Calculated properties

* H2SO4-promoted Si–N hydrolysis of the silicon nitride model cluster SiF3-NHSiH3 in water, extra explicit H2O: 3, etchant: 1 mol/L, preassociated, mechanism: associative: ωB97M-V/SMD//B3LYP-D4 (remark: this method missed its lab check; the change with temperature is unreliable; rough, as its top isn't a saddle; ωB97M-V's Si-N barriers are far below those from measured etch rates) ΔG‡(80 °C, largest rise from reactants or any earlier minimum) 52.7 kJ/mol, lg(k/s⁻¹) per bond from Eyring theory at 80 °C and c(preassociated etchant) = 1 mol/L 5.1, ΔG‡(160 °C, largest rise from reactants or any earlier minimum) 67.5 kJ/mol, lg(k/s⁻¹) per bond from Eyring theory at 160 °C and c(preassociated etchant) = 1 mol/L 4.8
* gas-phase dissociation Hthd → thd + H, parent molecule: 2,2,6,6-tetramethyl-3,5-heptanedione (enol), thd: the neutral radical of the 2,2,6,6-tetramethyl-3,5-heptanedionato ligand: PBE0-D3(BJ)//ωB97X-D3(BJ) (remark: not checked against measurements) bond dissociation energy (BDE) at 0 K 4.10 eV
* SiOCH, modeled as methylated amorphous SiO2 with 2.8 Si-CH3 and 1.4 OH per nm², reaction [CHO2]* + Ru(EtCp)2 → EtCp* + [CHO2]Ru(EtCp) (Ru(EtCp)2 = bis(ethylcyclopentadienyl)ruthenium) at a full inhibitor layer of HCOOH (bound by HCOOH + OH* → CHO2* + H2O; 1.4 per nm²), less one molecule per cell,, 1.45 nm² periodic slab, gas held at 10 Pa: transition-state theory on rev-vdW-DF2//r²SCAN+rVV10 (remark: not checked against measurements; from a constrained structure, not a true saddle; one patch of a glass that a learned potential made; the slab may have a lower form; with estimated vibrations) log10(r_net / s⁻¹) per site at 150 °C, competing reactions neglected -34.5, log10(r_net / s⁻¹) per site at 250 °C, competing reactions neglected -28.2, log10(r_net / s⁻¹) per site at 350 °C, competing reactions neglected -23.8
* rock-salt magnesium oxide, substitutional La on the Mg site: DD-RSH-CAM (remark: this charge state isn't settled) d_min(La–O), q = +1 2.28 Å, displacement of La from the lattice site in charge state +1 0.01 Å, d_min(La–O), q = 0 2.32 Å, displacement of La from the lattice site in charge state 0 0.05 Å
* the gas-phase addition MoOCl4 + CH3OH → Mo(CH3O)(OH)Cl4: ωB97X-D3(BJ) Hirshfeld partial charge on the Mo atom of the first reactant 0.82 e, length of the reacting H–O bond in the second reactant 0.96 Å, Mayer's bond order for the reacting hydrogen-oxygen bond in the second-listed reactant 0.98
* LiF(100) surface, ligand transfer F* + AlCl(CH3)2 → CH3* + AlFCl(CH3), which hands CH3 to a top Li atom (originally bonded to 5 F), simulation cell with a 1.18 nm² cross-section parallel to the surface: transition-state theory on ωB97M-V//r²SCAN+rVV10 (remark: r2SCAN+rVV10 missed its lab check on barriers; a higher saddle may lie on the way; a lower path may exist; the products lie above the transition state) log10 of the rate per vacant site in s⁻¹ for barrier crossing from the gas phase, 1 Torr and 250 °C -8.5, log10 of the rate per vacant site in s⁻¹ for barrier crossing from the gas phase, 1 Torr and 350 °C -7.3, log10 of the kinetic constant in s⁻¹ for the adsorbed molecule passing over the barrier at 150 °C -13.1, log10 of the kinetic constant in s⁻¹ for the adsorbed molecule passing over the barrier at 250 °C -8.4, log10 of the kinetic constant in s⁻¹ for the adsorbed molecule passing over the barrier at 350 °C -5.2
* 2H-molybdenum diselenide (#194), Mg at an interstitial site: DFT-HSE06 d_min(Mg–Se), q = +2 2.59 Å, d_min(Mg–Se), q = 0 2.59 Å
* clean Si(001) 2×1, neutral As atom on Si's site, cell cross-section 2.36 nm² parallel to the surface: rev-vdW-DF2//r²SCAN+rVV10 (remark: r2SCAN+rVV10 missed its lab check) energy change on moving the atom from the ninth layer to the top layer -1.17 eV, ΔE(9→2), negative when favorable -0.33 eV, E_seg(9→3), inter-row site, negative = favourable -0.10 eV, segregation energy from layer 9 to layer 3 (beneath a dimer row), negative if favorable -0.29 eV, energy change on moving the atom from the ninth to the fourth layer, between dimer rows -0.13 eV, ΔE_seg (L9 → L4, sub-dimer-row site), <0 favourable -0.37 eV
* hydroxylated monoclinic HfO2 (-111) facet with 2.3 terminal OH and 2.3 μ-OH groups per nm², Si atom (bonded to 3 C and Cl) of intact adsorbed SiMe3Cl, adsorbed at a surface density of 0.76 × 10¹⁴ per cm²: HSE06 ΔSCF on r²SCAN+rVV10 geometries (remark: its lab check passed, but had no case like this; at best metastable, as a reacted form is lower) binding energy E_b of the silicon 2p3/2 level with respect to the vacuum level of the surface without adsorbates (calibrated to one measured line) 106.82 eV
* ZrO2/SiO2/Si(001), Zr atom (bonded to 5 O at 1.90 to 2.21 Å; 2.8 Å into the amorphous ZrO2 from the SiO2/ZrO2 interface nearest the channel's lower face) in a stack: r²SCAN ΔSCF on HSE06 geometries (remark: atoms' shifts narrowly missed their lab check; one small model of the interface; a final state kept from drawing electrons into an empty level) Zr 3d XPS peak shift towards higher binding energy from the average position inside the amorphous ZrO2 -0.06 eV
* gas-phase reaction Rh(allyl)(cod) → Rh(cod) + allyl, cod: 1,5-cyclooctadiene: ωB97M-V//PBE0-D3(BJ) (remark: not checked against measurements) bond strength as the dissociation enthalpy at T = 298 K 308.4 kJ/mol, reaction free energy at 298 K and 1 bar 251 kJ/mol, reaction free energy at 500 K and 1 bar 210 kJ/mol, reaction free energy at 700 K and 1 bar 171 kJ/mol
* aqueous oxidation of the Si-Si bond of SiF-Si under the dimer of a nine-atom cage cut from Si(100) and capped with H (a cluster model of silicon) by HO2⁻, with 3 extra water molecules treated explicitly, 1 mol L⁻¹ etchant, oxidation via a multistep mechanism: r²SCAN-D4/SMD//B3LYP-D4 (remark: this method missed its lab check) relative Gibbs energy of the pre-reactive complex (25 °C, separated reactants as zero) 20.9 kJ/mol, free energy of the Si–O bond-forming transition state TS1 relative to the isolated reactants at 25 °C 23.9 kJ/mol, ΔG(separated reactants → intermediate adduct) at 25 °C -29.5 kJ/mol, free energy of the second transition state (formation of the Si-O bond with cleavage of the Si-Si and O-O bonds) with respect to the isolated reactants at 25 °C -38.6 kJ/mol, G_rel of the product complex (25 °C, reference: infinitely separated reactants) -524.0 kJ/mol